r²SCAN+rVV10 run on triclinic C6H8FeN4O3 (space group P-1, no. 2) finished: conduction-band effective mass = 22.00 mₑ